First-principles data

| Crystal | Theory | Remark | Result |
|---|---|---|---|
| glassy Hf21.9Ta9.8O68.3 | r2SCAN+rVV10 | a learned potential made the glass | harmonic heat capacity at 100 K 0.116 kJ/(kg K); harmonic heat capacity at 150 K 0.172 kJ/(kg K); harmonic heat capacity at 200 K 0.217 kJ/(kg K); harmonic heat capacity at 250 K 0.251 kJ/(kg K); harmonic heat capacity at 300 K 0.276 kJ/(kg K); harmonic heat capacity at 400 K 0.308 kJ/(kg K) |
| glassy CuAsTeSe (atomic ratio Cu:As:Te:Se = 30:10:54:6) | r2SCAN+rVV10 | a learned potential made the glass | harmonic heat capacity at 100 K 0.197 kJ/(kg K); harmonic heat capacity at 150 K 0.223 kJ/(kg K); harmonic heat capacity at 200 K 0.233 kJ/(kg K); harmonic heat capacity at 250 K 0.239 kJ/(kg K); harmonic heat capacity at 300 K 0.242 kJ/(kg K); harmonic heat capacity at 400 K 0.245 kJ/(kg K) |
| amorphous Fe67B20Hf13 | r2SCAN | a learned potential made the glass | harmonic heat capacity at 100 K 0.189 kJ/(kg K); harmonic heat capacity at 150 K 0.259 kJ/(kg K); harmonic heat capacity at 200 K 0.300 kJ/(kg K); harmonic heat capacity at 250 K 0.327 kJ/(kg K); harmonic heat capacity at 300 K 0.344 kJ/(kg K); harmonic heat capacity at 400 K 0.364 kJ/(kg K) |
| glassy GeTeSe (atomic ratio Ge:Te:Se = 35:17:48) | r2SCAN+rVV10 | a learned potential made the glass | harmonic heat capacity at 500 K 0.288 kJ/(kg K); harmonic heat capacity at 600 K 0.290 kJ/(kg K) |
| glassy Sn27.3In4.8Si2O65.9 | r2SCAN+rVV10 | a learned potential made the glass | harmonic heat capacity at 500 K 0.451 kJ/(kg K); harmonic heat capacity at 600 K 0.467 kJ/(kg K) |
| glassy Ta25.4Al4.5O70.1 | r2SCAN+rVV10 | a learned potential made the glass | harmonic heat capacity at 500 K 0.373 kJ/(kg K); harmonic heat capacity at 600 K 0.387 kJ/(kg K) |
| non-crystalline FeNiTa (atomic ratio Fe:Ni:Ta = 57:27:16) | r2SCAN | a learned potential made the glass; some cells are partly ordered | harmonic heat capacity at 100 K 0.190 kJ/(kg K); harmonic heat capacity at 150 K 0.249 kJ/(kg K); harmonic heat capacity at 200 K 0.278 kJ/(kg K); harmonic heat capacity at 250 K 0.294 kJ/(kg K); harmonic heat capacity at 300 K 0.303 kJ/(kg K); harmonic heat capacity at 400 K 0.312 kJ/(kg K) |
| amorphous Zn74In13W13 oxide | r2SCAN+rVV10 | a learned potential made the glass | harmonic heat capacity at 100 K 0.204 kJ/(kg K); harmonic heat capacity at 150 K 0.286 kJ/(kg K); harmonic heat capacity at 200 K 0.346 kJ/(kg K); harmonic heat capacity at 250 K 0.390 kJ/(kg K); harmonic heat capacity at 300 K 0.422 kJ/(kg K); harmonic heat capacity at 400 K 0.462 kJ/(kg K) |
| glassy Ti19.1Ta10.3Nb1.9O68.7 | r2SCAN+rVV10 | a learned potential made the glass | harmonic heat capacity at 500 K 0.540 kJ/(kg K); harmonic heat capacity at 600 K 0.561 kJ/(kg K) |
| glassy Si23.7Ba14.5O61.8 | r2SCAN+rVV10 | a learned potential made the glass | harmonic heat capacity at 100 K 0.217 kJ/(kg K); harmonic heat capacity at 150 K 0.301 kJ/(kg K); harmonic heat capacity at 200 K 0.367 kJ/(kg K); harmonic heat capacity at 250 K 0.420 kJ/(kg K); harmonic heat capacity at 300 K 0.463 kJ/(kg K); harmonic heat capacity at 400 K 0.528 kJ/(kg K) |
| glassy Zr21.3Si9.8Y2.7O66.2 | r2SCAN+rVV10 | a learned potential made the glass | harmonic heat capacity at 500 K 0.612 kJ/(kg K); harmonic heat capacity at 600 K 0.638 kJ/(kg K) |
| glassy Si20.2Ge8.2Al5.8O65.7 | r2SCAN+rVV10 | a learned potential made the glass | harmonic heat capacity at 100 K 0.248 kJ/(kg K); harmonic heat capacity at 150 K 0.381 kJ/(kg K); harmonic heat capacity at 200 K 0.491 kJ/(kg K); harmonic heat capacity at 250 K 0.582 kJ/(kg K); harmonic heat capacity at 300 K 0.657 kJ/(kg K); harmonic heat capacity at 400 K 0.770 kJ/(kg K) |